r2SCAN+rVV10 predicts that the (110) surface of rock-salt RbH (Fm-3m) (8.4 Å film) has a CBM depth below vacuum of 0.6 eV.
DFT (PBEsol) gives the (100) facet of ordered W0.6Mo0.4 (C2/m) (3.5 Å thick film) an average DOS within approximately ±0.2 eV of the Fermi level of 0.834 states/eV per atom.
WC gives Cd4Mg2S3Se3 (P-3m1) (remark: doubtful) an average DOS within approximately ±0.4 eV of the Fermi level of 0.089 states/eV per atom.
DFT (PBE) predicts that SrCaTiRuO6 (Pmmm) has an average volume per atom of 12 Å^3/atom.
MACE-MPA-0+D3(BJ) (machine-learned potential) predicts that ordered Na0.5Li0.5TaO3 (R3) has an enthalpy of formation of -2.9 eV/atom.
PBE+D3(BJ) predicts that a 2D sheet of ZrSeTe (P3m1) (2-layer) has a mean NN distance of 2.748 Å, a distance between the outermost atomic planes of 9.778 Å and a mean interlayer d-spacing of 6.356 Å.
MACE-MPA-0 (machine-learned potential) gives the (110) facet of chalcopyrite-type zinc tin antimonide (6.7 Å thick film) a surface energy σ of 0.4 J m-2.
PET-OMat-S (machine-learned potential) predicts that the (10-10) facet of SrCu4As2 (R-3m) (4.9 Å thick film) has a surface energy σ of 0.9 J m-2.
DFT (LDA) gives the (110) surface of Ni3Sn4 (C2/m) (3.9 Å film) an average DOS within approximately ±0.2 eV of the Fermi level of 0.790 states/eV per atom.
DFT (PBE) predicts that PdIn (Pm-3m) has an average DOS within approximately ±0.4 eV of the Fermi level of 0.340 states/eV per atom.
DFT (PBEsol) predicts that alpha-hafnium has a ρ0λ along c of 11.14 10⁻¹⁶ Ω m².
rev-vdW-DF2 gives a Cr substitutional on W (next to 6 Te) in WSTe (P-6m2) (doped with 12.5% chromium) (remark: doubtful) a calculated gap between the highest occupied and lowest unoccupied levels of 0.000 eV.
DFT (r2SCAN) gives YSc2In3N6 (C2/m) an average volume per atom of 13 Å^3/atom.
DFT (PBE) gives Li2MnCoAs2 (P-4m2) (remark: doubtful) a magnetic moment of 0.3 Bohr magnetons per atom.
DFT (PBEsol) predicts that the (010) surface of InGaAlAs3 (Imm2) (6.2 Å film) has a calculated minimum direct band gap of 0.815 eV.
PBE+D3(BJ) predicts that a Pb substitutional on Bi (site 3 of 5) in Bi5SbSe6 (P3m1) (1 out of 15) (remark: doubtful) has a cell spin magnetic moment of 0.489 μ_B and a largest atomic spin magnetic moment of 0.034 μ_B.
PET-OMat-S (machine-learned potential) gives the (100) facet of IrPdSi2 (Pmn2_1) (7.0 Å thick film) a surface energy σ of 1.7 J m-2.
DFT (PBE) gives Sn2GeSeTe2 (P3m1) an enthalpy of formation of -0.3 eV/atom.
rev-vdW-DF2 gives a 2D sheet of FeAlO2Cl2 (Pmm2) (2-layer) (remark: not the ground state; doubtful) an energy of cleavage of 0.2 J m-2.
DFT (PBEsol) gives the (0001) facet of beta-silicon nitride (P6_3/m) (4.4 Å thick film) a mean NN distance of 1.671 Å, a film thickness t from the outermost nuclear positions of 3.616 Å and a shortest interatomic distance of 1.614 Å.
DFT (PBEsol) gives the (11-20) facet of TiAlN2 (P3m1) (6.3 Å thick film) a surface energy σ of 1.8 J m-2.
DFT (PBEsol) predicts that a Sn substitutional on In (site 2 of 6) in In6PAs3Sb2 (Cm) (1 out of 12) (remark: doubtful) has a substitutional energy of 0.1 eV.
r2SCAN+D3(BJ) gives the neutral Mo vacancy (site 4 of 4) in ordered MoS0.25Se1.75 (P3m1) (36-atom supercell, referenced to the pure elements) an E_form of 5.9 eV.
DFT (r2SCAN) predicts that a Cu substitutional on Zn in cubic zinc sulphide (doped with 6.25% copper) has an a of 5.375 Å, a mean distance between the dopant and its 4 nearest neighbours of 2.289 Å and an atomic volume change ΔΩ/Ω0 of -0.762 %.
DFT (PBEsol) gives ordered PdCd1.5Hg0.5Al (Pm) a density of 9.088 g/cm³, a mean NN distance of 2.654 Å, an a of 6.738 Å, a lattice parameter b of 3.197 Å, a cell length c of 6.859 Å and a lattice angle β of the conventional cell of 95.63 degrees.
MACE-MPA-0 (machine-learned potential) predicts that PdRu (C2/m) has an average volume per atom of 14 Å^3/atom.
PBE+D3(BJ) predicts that ordered Mg0.2Cd0.2Zn0.6Se (R3m) has a calculated minimum direct band gap of 0.997 eV.
DFT (PBE) gives Ti2TaVO8 (P1) an enthalpy of formation of -2.8 eV/atom.
DFT (LDA) predicts that the (100) facet of ordered In0.75Ga0.25Te (I-42m) (12.4 Å thick film) has a CBM depth below vacuum of 4.8 eV.
DFT (r2SCAN) predicts that the (010) facet of TiNbCN (C2/m) (4.6 Å thick film) has a surface energy σ of 3.2 J m-2.
DFT (r2SCAN) predicts that the neutral Hf vacancy in ordered Hf0.5Ti0.5Si (Pmn2_1) (32-atom supercell, referenced to the pure elements) (remark: doubtful: it includes the strain energy of another functional's geometry) has an E_form of 3.7 eV.
DFT (r2SCAN) gives an As substitutional on Se in copper(I) selenide (Cmcm) (doped with 12.5% arsenic) an a of 3.973 Å, a lattice parameter b of 7.479 Å, a cell length c of 7.180 Å, a mean distance between the dopant and its 5 nearest neighbours of 2.327 Å and an atomic volume change ΔΩ/Ω0 of -0.292 %.